Simulation summary

Crystal  Symmetry  Case  measured  Theory  Remark  Result
clean (110) surface of molybdenum  -  reaction Ru(tmm)(CO)3 → Ru(tmm)(CO)2* + CO* (Ru(tmm)(CO)3 = tricarbonyl(trimethylenemethane)ruthenium), 1.12 nm² supercell  -  r2SCAN+rVV10  not checked against measurements  reaction energy before product desorption, relative to the separated reactants, with the surface annealed -5.91 eV
phosphosilicate glass (PSG) with P:Si = 1:8 (Si32P4O74 model)  -  one Xe atom, diffusion bottleneck of a single cell, in an Si8O8 ring, centered 1.81 Å from the closest atom of the guest-free glass, closest contact d(Xe–O) = 2.74 Å  -  PBE0-D3(BJ) on r2SCAN+rVV10 geometries  not checked against measurements; the glass is a bond-switching model  gas permeation barrier, taken as the maximum insertion energy along the easiest path through the glass with respect to the free gas 2.67 eV; migration barrier from the lowest-energy site to the highest saddle point on the most favorable path through the glass 2.86 eV
Ga dangling bond back-bonded to three As atoms near the HfO2/GaAs(110) interface  -  0.9 Å into GaAs from interface 2, bottom GaAs (110) face / HfO2  -  TASK  one site in one model; the same calculation in HSE06 failed its lab check on Si and SiC  energy of the +1/0 transition level relative to the valence-band edge of GaAs 0.96 eV; energy of the 0/-1 transition level relative to the valence-band edge of GaAs 1.18 eV
gas-phase reaction SiF3Cl → SiF2Cl + F  -  -  -  PBE0-D3(BJ)  -  length of the Si-F bond to the dissociating ligand before dissociation 1.566 Å; total Wiberg-Mayer bond index to the leaving ligand 0.69; compliance-based force constant of the bond that breaks 611 N/m; Bader fragment charge of the leaving ligand before dissociation -0.84 e; bond snapping energy (electronic, unrelaxed fragments) 653 kJ/mol
Al3Y  P6_3/mmc, #194  yttrium self-interstitial  -  RPBE + dilute-defect thermodynamics  not checked against measurements; a host atom left its site as it relaxed  low-temperature effective formation energy at exact stoichiometry 4.75 eV
In-Ga-Zn oxide (amorphous, 2:1:1 metal atomic ratio)  -  In atom (bonded to 6 O; 3.91 Å from the defect) at an O vacancy (charge 0; the missing O was bonded to 1 In, 1 Ga and 1 Zn; nearest metals Ga at 1.4 Å, In at 1.8 Å, Zn at 2.0 Å, In at 3.6 Å and In at 3.8 Å)  -  r2SCAN  such values missed their lab check, which had only other elements; a learned potential made the glass  indium-115 quadrupolar coupling C_Q -108 MHz; asymmetry parameter η of the electric field gradient tensor 0.88
AuCd3  P63cm  -  a = 8.147, c = 8.511 Å (Cu3P type, X-ray diffraction)  r2SCAN  -  lattice parameter a 8.214 Å; unit-cell edge length c 8.561 Å
Ru(0001) surface with a 1/4 ML p(2×2) oxygen adlayer in hcp hollow sites  -  Cl atom (bonded to 3 Ru of the surface) of reacted SiMe3Cl (split into C3H9Si (on O) and Cl (on Ru)), adsorbed at an areal density of 0.99/nm²  -  r2SCAN ΔSCF on r2SCAN+rVV10 geometries  its lab check passed, but had no case like this; other products may be lower  Cl 2p3/2 BE (vs. EF, one-point calibration to experiment) 198.55 eV
aqueous-phase HF attack cleaving the Nb–N linkage of the NbO(OH)2-NHNbO(OH)2 cluster representing an oxidized niobium nitride surface  -  3 additional explicit waters, etchant concentration 1 mol/L, via initial coordination of the entering group to the metal  -  ωB97M-V/SMD//B3LYP-D4  this method missed its lab check; includes the metal's uptake of water; the metal may hold too few waters; forms with a further bridge, which can be much lower, were left out  ΔG of the reactant complex vs. separated reactants (25 °C) -35.0 kJ/mol; G_rel of the intermediate after coordination of a new non-water ligand to the metal and before bond cleavage (25 °C, reference: separated reactants) -97.5 kJ/mol; G(TS2) − G(separated reactants) for Nb–N bond breaking with H transfer at 25 °C -55.1 kJ/mol; product-complex free energy at 25 °C, referenced to the free reactants -127.0 kJ/mol
alpha-quartz SiO2  P3221  Al on Si's site next to interstitial F, charge +1, spin 1/2, about C1 symmetry, nucleus: Si with 4 O at 1.60 to 1.62 Å, 3.63 Å from the atom with the most spin  -  DD-PBE0 on HSE06 geometries  a lower, rearranged state exists; HSE06, which gave the structure, may spread the hole too far; the isotropic part lacks core polarization  ²⁹Si isotropic hyperfine coupling constant 9.05 MHz; axial spin-dipolar term b of the ²⁹Si A-tensor (A∥ = a_iso + 2b) -0.38 MHz
Hf0.5Zr0.5O2 in the antipolar Pbca structure with a cation-site Ti doping level of 6.25%  -  +3% biaxial strain relative to the polar phase's (001) plane, lowest-energy orientation for this phase, one Hf15Zr15Ti2O64 SQS cell  -  PBEsol  not checked against measurements  min(apc, bpc, cpc) 4.866 Å; bpc (apc ≤ bpc ≤ cpc) 5.164 Å; longest cell edge in the pseudocubic setting 5.391 Å
Ta-terminated rock-salt TaN(111) / CsCl-type RuAl(110) junction  -  layers listed bottom to top, 12:8 commensurate supercell, up to 2.2% strain, close-packed directions misaligned by 8° between successive crystals  -  r2SCAN  an idealized interface  interlayer spacing (between the lower TaN and the upper RuAl) 2.27 Å; shortest N–Al distance across the lower TaN/upper RuAl interface 3.57 Å; shortest N–Ru distance across the lower TaN/upper RuAl interface 3.53 Å; shortest Ta–Al distance across the lower TaN/upper RuAl interface 2.76 Å; shortest Ta–Ru distance across the lower TaN/upper RuAl interface 2.49 Å
zinc-blende GaAs  F-43m  vacancy of As, charge +3, atom: Ga with 3 As at 2.39 Å, 3.0 Å from the defect  -  r2SCAN  -  ground-state q_Bader(Ga) 0.62 e; defect-induced change in the Bader charge on gallium -0.05 e
amorphous InGaZnO4 of low density (5.24 g/cm³)  -  Zn atom (bonded to 4 O; 3.14 Å from the defect) at an O vacancy holding one H (charge -1; as H on metal; the missing O was bonded to 2 In and 2 Zn; nearest metals In at 1.7 Å, Zn at 1.8 Å, In at 2.1 Å, Zn at 2.3 Å and Ga at 3.4 Å)  -  r2SCAN  not checked against measurements; a learned potential made the glass; it may ionize in a larger cell; metals trap two of the electrons, and in HSE06 such forms are almost never as stable as charge +1; without the cell's charged background, about 0.2 eV higher per unit of positive charge; with the core hole its sign may differ  Zn 1s BE shift (initial state only) vs. mean Zn BE of the defect-free film -0.27 eV; Zn 1s BE shift (initial state only, same atom, defective minus pristine) -0.20 eV
a Ga vacancy near the interface of Al2O3 on GaN(0001)  -  1.6 Å into the GaN from interface 2, the N face, (000-1), of GaN against Al2O3, at a site bonded to 4 N  -  HISS  one site in one model; the defect moves or rebonds away from this site; the same calculation in HSE06 missed its lab check  energy of the +3/+2 transition level relative to the valence-band edge of GaN 1.30 eV; energy of the +2/-1 transition level relative to the valence-band edge of GaN 1.70 eV
freestanding Hf0.5Zr0.5O2 membrane with (001) faces and 8 cation layers, derived from the tetragonal P42/nmc polymorph  -  indexing cell 3.6 × 3.6 × 5.2 Å, alternate-plane Hf/Zr order, substitution per face: 2 × (2 F for one O) per 26 Å²  -  r2SCAN+rVV10  not checked against measurements  energy of the uncleaved crystal above the bulk monoclinic phase (space group P21/c) 94.5 meV per cation
CH2CHC adsorbed on Mo/Si-terminated tetragonal MoSi2(110)  -  -  -  r2SCAN+rVV10//rev-vdW-DF2  the same calculation in rev-vdW-DF2 missed its lab check  formation energy referenced to gas-phase CH4 and H2 2.73 eV
CBr⁺ + H dissociation pathway of isolated CHBr⁺  -  -  -  ωB97M-V//ωB97X-D3(BJ)  not checked against measurements  ΔE_diss(0 K) 3.14 eV
gas-phase dissociative ionization e⁻ + PH(NHMe)2 → PH(NHMe)⁺ + NHMe + 2 e⁻  -  -  -  CCSD(T)//ωB97X-D3(BJ)  not checked against measurements  minimum energy thermochemically required for the reaction at 0 K 10.07 eV
added Hf atom in a-Ta4N5  -  geometry-optimized from the largest cavities, site average  -  r2SCAN  this method missed its lab check; a learned potential made the glass; the glass settled further at some sites; some hops don't start from their lowest state; some hops end in hardly any well; single hops understate the barrier to diffusion  lowest barrier for a single hop 1.87 eV; saddle-point energy of the lowest-barrier hop relative to bulk Hf 0.56 eV
bare monoclinic HfO2(-111)  -  ligand transfer O* + CF4 → O-CF3* + F*, which hands F to a top Hf atom (originally bonded to 6 O), 1.31 nm² cell  -  r2SCAN+rVV10  -  Bader charge of the reacting Hf atom at the transition state 2.76 e; Bader charge of the reacting O atom at the transition state -1.16 e; Bader charge of the reacting C atom at the transition state 2.39 e; Bader charge of the reacting F atom at the transition state -0.63 e
dissociative (e,2e) ionization of gas-phase Co(CO)2(NO)(PH3) to NO⁺ and neutral Co(CO)2(PH3)  -  -  -  B2GP-PLYP-D3(BJ)//ωB97X-D3(BJ)  not checked against measurements; spin-contaminated  minimum energy thermochemically required for the reaction at 0 K 11.29 eV
the gas-phase ion-pair formation e⁻ + SeCl(NEtMe) → Se(NEtMe)⁺ + Cl⁻ + e⁻  -  -  -  B2GP-PLYP-D3(BJ)//ωB97X-D3(BJ)  not checked against measurements  minimum energy thermochemically required for the reaction at 0 K 6.49 eV
splitting of CHC* into CH* and C* on Al-terminated θ-CuAl2(001)  -  -  -  harmonic transition-state theory on optB88-vdW//rev-vdW-DF2  the same calculation in rev-vdW-DF2 missed its lab check on barriers  log10(k_rev/s⁻¹) at 300 °C, per site at unit coverages -0.7